non-crystalline silicon aluminum oxynitride (Si₀.₅₉Al₀.₄₁O₀.₇₃₅N₀.₇₀₆)
functional: r2SCAN+rVV10
remark: a learned potential made the glass; this method failed its lab check; its conductivities tend to be low
Allen-Feldman thermal conductivity (600 K): 1.57 W/(m K)

amorphous In57Ga33Sn10 oxide
functional: r2SCAN+rVV10
remark: a learned potential made the glass; this method failed its lab check; its conductivities tend to be low
Allen-Feldman thermal conductivity (100 K): 0.445 W/(m K)
Allen-Feldman thermal conductivity (150 K): 0.588 W/(m K)
Allen-Feldman thermal conductivity (200 K): 0.685 W/(m K)
Allen-Feldman thermal conductivity (250 K): 0.752 W/(m K)
Allen-Feldman thermal conductivity (400 K): 0.855 W/(m K)
Allen-Feldman thermal conductivity (500 K): 0.885 W/(m K)

non-crystalline Se₀.₇₂Sb₀.₁₉As₀.₀₉
functional: r2SCAN+rVV10
remark: a learned potential made the glass; this method failed its lab check; its conductivities tend to be low
Allen-Feldman thermal conductivity (600 K): 0.149 W/(m K)

non-crystalline Si₀.₅₂Y₀.₂₉K₀.₁₃Ca₀.₀₆O₁.₆
functional: r2SCAN+rVV10
remark: a learned potential made the glass; this method failed its lab check; its conductivities tend to be low
Allen-Feldman thermal conductivity (100 K): 0.385 W/(m K)
Allen-Feldman thermal conductivity (150 K): 0.499 W/(m K)
Allen-Feldman thermal conductivity (200 K): 0.572 W/(m K)
Allen-Feldman thermal conductivity (250 K): 0.624 W/(m K)
Allen-Feldman thermal conductivity (400 K): 0.714 W/(m K)
Allen-Feldman thermal conductivity (500 K): 0.746 W/(m K)

non-crystalline Ta₀.₅₈Y₀.₃₇Hf₀.₀₅O₂.₁
functional: r2SCAN+rVV10
remark: a learned potential made the glass; this method failed its lab check; its conductivities tend to be low
Allen-Feldman thermal conductivity (100 K): 0.399 W/(m K)
Allen-Feldman thermal conductivity (150 K): 0.536 W/(m K)
Allen-Feldman thermal conductivity (200 K): 0.635 W/(m K)
Allen-Feldman thermal conductivity (250 K): 0.706 W/(m K)
Allen-Feldman thermal conductivity (400 K): 0.822 W/(m K)
Allen-Feldman thermal conductivity (500 K): 0.859 W/(m K)

amorphous aluminum yttrium silicon oxide (Al0.45Y0.3Si0.25O1.625)
functional: r2SCAN+rVV10
remark: a learned potential made the glass; this method failed its lab check; its conductivities tend to be low
Allen-Feldman thermal conductivity (600 K): 1.08 W/(m K)

non-crystalline SiCNH (atomic ratio Si:C:N:H = 29:36:9:26, ρ = 1.934 g/cm³)
functional: r2SCAN+rVV10
remark: a learned potential made the glass; this method failed its lab check; its conductivities tend to be low
Allen-Feldman thermal conductivity (600 K): 0.819 W/(m K)

non-crystalline hafnium aluminum oxynitride (Hf₀.₅₄Al₀.₄₆O₀.₇₀₈N₀.₇₀₈)
functional: r2SCAN+rVV10
remark: a learned potential made the glass; this method failed its lab check; its conductivities tend to be low
Allen-Feldman thermal conductivity (600 K): 0.972 W/(m K)